Calculated properties

compound & space group & functional & remark & mixing energy relative to Ga$_3$Al$_2$N$_3$As$_2$ and Ga$_3$Al$_2$N$_3$Sb$_2$ in the Cm structure [meV atom⁻¹] \\
\hline
Ga3Al2N3SbAs & Cm & PET-OMat-S (machine-learned potential) & doubtful: the cell and its end members may not have kept one structure & 54.25 \\